reaction Al(CH3)* → Al* + CH3* on Al/Rh-terminated RhAl(110) precovered with 5.9 Al(CH3) per nm², cell cross-section 1.01 nm^2
functional: RPBE//rev-vdW-DF2
remark: the barrier may be too high, as the path starts above the reactants' lowest state; the saddle has no imaginary mode on a rigid slab
barrier height from the adsorbed reactant to the transition state: 2.06 eV
TS energy shift, covered minus clean surface, gas-referenced: 1.69 eV

aqueous conversion of [Y(SO4)2(H2O)7]⁻ (capped square antiprismatic, singlet, ligand bound by 2 sulfuryl O) to [Y(SO4)2(H2O)6]⁻ (dodecahedral, singlet, ligand bound by 2 sulfuryl O), balanced by liquid water; ligand, in any protonation state: sulfate
functional: ωB97M-V/SMD//B3LYP-D4 with no outer waters
remark: not checked against measurements
standard Gibbs free energy change at 25 °C: -4.1 kJ mol⁻¹

rock-salt ZnO with 4 Be for Zn in 16 formula units, one quasi-random cell, stress-free, space group P1
functional: DD-PBE0 on r²SCAN+rVV10 geometries
remark: not checked against measurements; the rock-salt cell is probably only metastable; the rock-salt cell is far from its ideal form; functionals give different forms of the rock-salt cell
theoretical band gap Eg: 3.47 eV

dissociation of adsorbed CH3CH(CH3)OH into adsorbed CH3CH(CH3)O and H on PF3-precovered Mo(110) (3.6 PF3 per nm²), cell cross-section 1.12 nm^2
functional: harmonic transition-state theory on r²SCAN+rVV10//rev-vdW-DF2
remark: the same calculation in rev-vdW-DF2 missed its lab check on clean surfaces' barriers; any barrier to entering the layer is left out; may be too fast, as any rise to the separated fragments isn't counted
common logarithm of the reaction probability per surface collision from the gas phase at 300 °C, layer blocking not included: 0.0

amorphous In-Ga-Zn-O (In:Ga:Zn = 10:1:1), O atom (bonded to 3 In and 1 Zn; 3.96 Å from the defect) at an O vacancy (charge +2; the missing O was bonded to 4 In; nearest metals In at 2.1 Å, In at 2.2 Å, In at 2.5 Å, In at 2.7 Å and In at 3.0 Å)
functional: r2SCAN meta-GGA
remark: such values missed their lab check; a learned potential made the glass; includes a lasting rearrangement of the glass
nuclear quadrupole coupling constant C_Q of ¹⁷O: -2.62 MHz
asymmetry parameter of the nuclear quadrupole interaction: 0.67

SiO2-capped Si0.75Ge0.25(110) pseudomorphically strained to silicon, O atom (bonded to 1 B at 1.35 Å and 1 Si at 1.60 Å with an angle of 151°; bonded to the added B; 4.2 Å into the amorphous SiO2 from the interface) at a Si dangling bond (backed by three O) with B in place of the Si (charge 0; 4.1 Å into the amorphous SiO2 from the interface) in a stack
functional: HSE06 hybrid DFT
remark: one small model of the interface
oxygen partial atomic charge (IAO scheme, ground state): -0.71 e

ordered Hf0.5Zr0.5O2 in Pc, #7, (C(O) + La(Zr)) complex, ordered alloy, lowest-energy configuration for each charge state
functional: HSE06 hybrid DFT
remark: the supercell may bias an open shell's anisotropy; its two charges lie on unlike sites or axes; not checked against measurements
CTL (+1/0) referenced to the valence band edge, cell volume changed hydrostatically by -1.5%: 3.173 eV
CTL (+1/0) referenced to the valence band edge, cell volume changed hydrostatically by +1.5%: 3.223 eV
ε(+1/0) − E_VBM at -2% biaxial (001) strain: 2.869 eV
defect level E(+1/0) − Ev, uniaxially stressed along [100] to -1% strain: 3.033 eV

Cu in Fm-3m, adsorbed atomic Br on the (100) surface, unreconstructed, with the step along [011], on the vicinal (9 -1 1) surface with terraces 11.4 Å wide, one Br per 7.6 Å of step, with Br at the step, bonded to 2 Cu of the step's edge
functional: DFT (PBEsol)
vertical distance above the unrelaxed step edge: 1.67 Å
Δx from the unrelaxed step edge (+x towards the lower terrace): 0.96 Å
shortest bromine-copper distance: 2.35 Å

adsorbate-free Co(0001), surface Co atom (bonded to 9 Co, and to C of the adsorbate; 0.1 Å above the adsorbate-free surface's top heavy atom; one of 3 alike) beside reacted CF2 (split into CF (on Co) and F (on Co)), adsorbed at an areal density of 1.19/nm²
functional: r²SCAN+rVV10
remark: other products may be lower
length of the shortest cobalt–cobalt bond: 2.42 Å
maximum Co–Co bond length: 2.49 Å
surface–adsorbate Co–C bond length: 1.88 Å

As vacancy with 2 added F near the interface of Al2O3 on As-terminated GaAs(001), 0.7 Å deep in GaAs, interface 1, top As-terminated GaAs(001)/Al2O3 interface
functional: r2SCAN meta-GGA
remark: one site in one model; shallow levels aren't counted; includes a wider rearrangement of the stack; the defect moves or rebonds away from this site
preferred charge state in the p-type limit (Fermi level at the GaAs VBM): 1 e
stable charge state at the CBM of GaAs: -1 e

tungsten diselenide (WSe2), primary W recoil, 2H, struck atom bonded to 6 Se, 150-atom supercell, T = 0 K, r2SCAN+rVV10 lattice, kick direction near 3° off [10-10], 65° from pointing at a bonded neighbour, straight-line path 1.5 Å from the W atom 2.9 Å in front
functional: r²SCAN molecular dynamics
peak kinetic energy of any non-PKA atom (6.91 eV recoil): 0.3 eV
peak kinetic energy of any non-PKA atom (11.9 eV recoil): 2.5 eV
peak kinetic energy of any non-PKA atom (14.3 eV recoil): 2.8 eV
peak kinetic energy of any non-PKA atom (17.2 eV recoil): 3.4 eV
peak kinetic energy of any non-PKA atom (20.6 eV recoil): 4.3 eV
peak kinetic energy of any non-PKA atom (24.8 eV recoil): 5.5 eV

C-type scandium oxide, N(O) defect, total magnetization (μB): 1 for q = +2, 0 for q = +1
functional: HSE06 + one-dimensional multiphonon theory
remark: such values missed their lab check badly, and real capture can be far faster
direct MPE hole capture cross section at 300 K (initial charge +1): 3.1e-19 cm²
direct MPE hole capture cross section at 150 K (initial charge +1): 4.6e-20 cm²
direct MPE hole capture cross section at 450 K (initial charge +1): 8.1e-19 cm²
Cp (300 K, direct multiphonon capture, defect charge q = +1 before capture): 1.4e-12 cm³/s
Ea of the hole-capture cross-section σp(T) around 300 K (initial charge state q = +1): 0.06 eV